Calculated properties

formula & space group & method & remark & result \\
\hline
BaSrPCl & No. 160 & DFT-PBEsol & doubtful & harmonic average of the effective mass of holes over crystal directions 0.838 m0 \\
TaIrSi & F-43m & DFT-PBEsol & doubtful & harmonic average of the effective mass of holes over crystal directions 0.686 m0 \\
TiSi4C5 & I-4m2 & GFN1-xTB (tight binding) & - & harmonic average of the effective mass of holes over crystal directions 1.095 m0; isotropic shear modulus μ (Hill approximation) 92.61 GPa; polycrystalline Young's modulus (Hill) 238.7 GPa; single-crystal elastic constant C11 373.0 GPa; single-crystal elastic constant C12 72.27 GPa \\
Ca₂In₂O₅ & No. 121 & DFT (r2SCAN) & - & harmonic average of the effective mass of holes over crystal directions 1.706 m0 \\
B6N2P2SbAs & P1 & DFT-PBEsol & - & harmonic average of the effective mass of holes over crystal directions 0.443 m0; isotropic shear modulus μ (Hill approximation) 102.1 GPa; polycrystalline Young's modulus (Hill) 248.0 GPa; polycrystalline Poisson's ratio ν (Hill average) 0.215; polycrystalline longitudinal sound velocity 8.242 km s⁻¹ \\
NaBeAs & No. 129 & PBEsol+D3(BJ) & - & harmonic average of the effective mass of holes over crystal directions 0.275 m0; isotropic shear modulus μ (Hill approximation) 37.17 GPa; polycrystalline Young's modulus (Hill) 91.44 GPa; structural energy difference relative to the P63/mmc form -33.90 meV atom⁻¹; polycrystalline Poisson's ratio ν (Hill average) 0.230 \\
HgAl4As4Se & R3m & DFT-PBEsol & - & harmonic average of the effective mass of holes over crystal directions 0.239 m0 \\
GaSiO₃ & No. 162 & DFT-PBEsol & - & harmonic average of the effective mass of holes over crystal directions 0.576 m0; isotropic shear modulus μ (Hill approximation) 73.94 GPa; polycrystalline Young's modulus (Hill) 190.3 GPa; single-crystal elastic constant C11 349.9 GPa; single-crystal elastic constant C12 102.7 GPa \\
PbSn4SeTe4 & I4mm & N12 & doubtful: the gap is so narrow that the bands may be inverted & harmonic average of the effective mass of holes over crystal directions 0.134 m0 \\
Na₂LiO₃ & No. 8 & DFT (r2SCAN) & doubtful & harmonic average of the effective mass of holes over crystal directions 7.518 m0 \\
MgZnGe₂As₄ & No. 7 & DFT (r2SCAN) & - & harmonic average of the effective mass of holes over crystal directions 0.176 m0; Γ-point frequency of the computational cell's topmost phonon branch 307.2 cm^-1; excess enthalpy over a mechanical mixture of Pna21 ZnGeAs₂ and Pna21 MgGeAs₂ 8.106 meV atom⁻¹ \\
MgCd₃Hg₂Se₂Te₄ & No. 1 & DFT (LDA) & doubtful: the gap is so narrow that the bands may be inverted & harmonic average of the effective mass of holes over crystal directions 0.076 m0 \\
Na₃TaSe₄ & No. 121 & vdW-DF-cx & - & harmonic average of the effective mass of holes over crystal directions 1.808 m0 \\
SrAg2S2 & P-3m1 & DFT-PBEsol & - & harmonic average of the effective mass of holes over crystal directions 0.317 m0; isotropic shear modulus μ (Hill approximation) 26.78 GPa; polycrystalline Young's modulus (Hill) 70.76 GPa; single-crystal elastic constant C11 108.9 GPa; single-crystal elastic constant C12 47.23 GPa \\
Na₄AuHCl₂ & No. 10 & PBEsol+D3 & - & harmonic average of the effective mass of holes over crystal directions 0.418 m0 \\
YSc₂InN₄ & No. 47 & LAK & doubtful & harmonic average of the effective mass of holes over crystal directions 0.585 m0 \\